Calculated properties

Crystal; Space group; Functional; Average Pd-site bond length (12 nearest neighbors) [angstrom]
Pd5Al2; C2/c; r2SCAN; 2.782
Co3Pd2Si5; C2/m; r2SCAN; 2.742
RhPd2Pt2; C2/m; r2SCAN; 2.760
Pd8AgAu; P2/m; r2SCAN; 2.786